Computed values

compound & space group & method & remark & highest phonon wavenumber at q = 0 (without LO–TO splitting) [cm^-1] \\
\hline
TaPtGa & F-43m & vdW-DF3-opt1 & without LO-TO splitting & 199 \\
TaZrN2 & P-62m & PET-OMAD-S (machine-learned potential) & without LO-TO splitting & 609 \\